HSE06 ΔSCF on r²SCAN+rVV10 geometries run on hydroxyl-covered monoclinic HfO2(-111) with OH densities of 2.3 nm⁻² (terminal) and 2.3 nm⁻² (bridging), Hf atom (in C12H27HfO3; bonded to 3 O, and to 2 O of the surface) of the adsorbed product of the step O-H* + Hf(OtBu)4 → O-Hf(OtBu)3* + tBuOH, adsorbed at an areal density of 0.76/nm² (remark: not checked against measurements; the product may have lower forms; less sure for a transition metal in a compound) finished: core-level Hf 4f7/2 binding-energy shift (relative to Hf bonded to 4 O in gaseous Hf(OtBu)4) = 0.29 eV
HSE06 on r²SCAN+rVV10 geometries run on (Y, F) co-doped anatase TiO2 (1 Y_Ti + 1 F_O in 16 f.u.), most stable arrangement identified, cell fully relaxed at 0 GPa (remark: the same calculation in r2SCAN+rVV10 missed its lab check; the rutile cell can't hold a distortion that may lower it; these methods wrongly put other TiO2 phases below rutile) finished: total energy referenced to the rutile polymorph = -96.6 meV per formula unit
ωB97M-V/SMD//B3LYP-D4 run on peracetic acid oxidation of the Si-H bond of Si(OH)2F-H in water, 3 extra explicit H2O, [etchant] = 1 M, multistep oxidation pathway (remark: this method missed its lab check; probably too high, as this functional overestimates saddles with a long O-O bond) finished: electronic energy of the second transition state relative to the separated reactants (H-O forms, Si-H breaks and O-O breaks) = 30.6 kJ/mol
r²SCAN+rVV10 run on wurtzite AlN with La on 33.3% of the cation sites, (0001) film at -1% biaxial strain, one quasi-random Al32La16N48 cell finished: ECN(Al) = 3.9, average bond distance of Al to its bonded neighbors = 1.924 Å, ECN(La) = 4.0, average bond distance of La to its bonded neighbors = 2.366 Å, ECN(N) = 3.0, average bond distance of N to its bonded neighbors = 1.948 Å
LAK on r²SCAN geometries run on In-Ga-Zn oxide (amorphous, 1:1:4 metal atomic ratio), O atom (bonded to 4 Zn; 3.66 Å from the defect) at an O vacancy (charge 0; the missing O was bonded to 1 In, 1 Ga and 1 Zn; nearest metals In at 1.9 Å, Zn at 2.0 Å, Ga at 2.0 Å, Zn at 3.2 Å and Zn at 3.3 Å) (remark: such values missed their lab check; a learned potential made the glass; it may ionize in a larger cell) finished: ¹⁷O quadrupole coupling constant (C_Q) = 2.17 MHz
PBEsol run on ZrSi2 (#63), Zr–Si vacancy pair (remark: the same calculation in r2SCAN missed its lab check on diffusion in compounds; a lower path may exist) finished: a-axis diffusion barrier = 2.17 eV, activation energy for diffusion along a (formation + migration), stoichiometric crystal at 300 °C = 4.93 eV, migration barrier along c = 2.16 eV, activation energy for diffusion along c (formation + migration), stoichiometric crystal at 300 °C = 4.92 eV
r²SCAN ΔSCF on r²SCAN+rVV10 geometries run on uncovered (0001) face of ruthenium, surface Ru atom (bonded to 9 Ru, and to I and Hf of the adsorbate; 0.1 Å above the adsorbate-free surface's top heavy atom; one of 2 alike) beside intact adsorbed HfI4, adsorbed at an areal density of 0.99/nm² (remark: its lab check passed, but had no case like this; partly dissociated, with a bond stretched by over 18%) finished: Ru 3d5/2 binding energy (referenced to the Fermi level, calibrated to one measured line) = 279.63 eV, EB(Ru 3d5/2) − EB(substrate Ru 3d5/2) = -0.36 eV, initial-state Ru 3d5/2 chemical shift referenced to the substrate signal = -0.35 eV, final-state (screening) contribution to the Ru 3d5/2 binding energy shift from the substrate line = -0.01 eV
TASK run on interstitial H near the interface of amorphous HfO2 on amorphous In2O3, 0.5 Å into the amorphous HfO2 from interface 2, bonded to 1 O at charge +1, bonded to 2 In at charge -1 (remark: one site in one model; shallow levels aren't counted; its depth differs with its charge) finished: charge state stable throughout the band gap of amorphous In2O3 = 1 e
rev-vdW-DF2//r²SCAN+rVV10 run on SiH3 adsorbed at the fluorinated (0001) face of α-Al2O3, 15.3 bridging F per square nanometre, molecularly adsorbed at 0.73 per nm² (remark: not checked against measurements) finished: adsorbate binding energy Eb (more negative = stronger binding) = -0.15 eV
HSE06 run on Na2Tl (#20), r²SCAN meta-GGA geometry, axes labelled b, c, a from longest to shortest (remark: its Fermi surface is small, so slight doping could change this greatly) finished: average Fermi velocity = 3.81 ×10⁵ m/s
LDA run on beryllium-doped wurtzite ZnO (4.17% of cation sites), zero stress, single Zn46Be2O48 SQS, homogeneous polarization switching via the nonpolar h-BN-like phase (remark: the same calculation in r2SCAN+rVV10 missed its lab check; real films switch at far lower fields) finished: ideal coercive field from the steepest point of the switching energy profile, forward = 22.7 MV/cm, Ec (intrinsic, max. path slope, backward) = 22.6 MV/cm
optB86b-vdW on r²SCAN geometries run on Ta2N (#162), Mo substitutional on Ta (remark: not checked against measurements) finished: E_sol(Mo), μ_Mo = E_bulk(Mo), μ_Ta = E_bulk(Ta) = 0.97 eV
transition-state theory with Eckart tunneling on ωB97M-V//ωB97X-D3(BJ) run on the gas-phase abstraction Ir(acac)(cod) + H → Ir(cyclo[CH2CH2CHCHCH2CHCHCH])(acac) + H2, acac: acetylacetonate, cod: 1,5-cyclooctadiene (remark: not checked against measurements) finished: log10 per-collision reaction probability (HPL, 100 °C) = -4.4, log10 per-collision reaction probability (HPL, 200 °C) = -3.9, log10 per-collision reaction probability (HPL, 300 °C) = -3.6, log10 per-collision reaction probability (HPL, 400 °C) = -3.3
r2SCAN run on ScAl7N8 (#8), B substitutional on N, ordered alloy, Wyckoff position 2a, coordinated by 4 Al at an average distance of 1.94 Å finished: shortest B–N separation, defect charge +4 = 1.48 Å, Δr(B) from the lattice site, q = +4 = 1.91 Å, shortest B–N separation, defect charge +3 = 1.41 Å, Δr(B) from the lattice site, q = +3 = 0.74 Å
a collision-limit estimate on r²SCAN-D4//PBE0-D3(BJ) run on gas-phase reaction Pt(EtCp)Me3 → Pt(EtCp)Me2 + Me (remark: not checked against measurements) finished: log10 of the upper limit to the high-pressure-limit rate constant (s⁻¹) at 200 °C = -2.9, log10 of the upper limit to the high-pressure-limit rate constant (s⁻¹) at 300 °C = 0.9, log10 of the upper limit to the high-pressure-limit rate constant (s⁻¹) at 400 °C = 3.6
r2SCAN run on indium gallium oxide (amorphous, 1 In per 2 Ga), Ga atom (bonded to 4 O at 1.83 to 1.96 Å) (the higher in coupling of 2 such), pristine, quenched model 2 (remark: such values missed their lab check; a learned potential made the glass) finished: ⁷¹Ga quadrupolar coupling constant C_Q = 29.5 MHz, electric field gradient asymmetry parameter = 0.75